Calculated properties

Formula  Space group  Case  Method  Calculated bandgap energy [eV]
CaBGeP  -  (100) slab, thickness t ≈ 8 Å (ordered-cell indices), Zr substitution at the outermost Ge sites  HSEsol  0.4
CoNiGe2 (010)  #26  11.9 Å slab  rev-vdW-DF2  0.0
Co2AlSi2 (11-20)  #164  5.8 Å slab  DFT-PBE  0.0
Ba2Pt3O8  R-3m  -  DFT-HSE06  1.9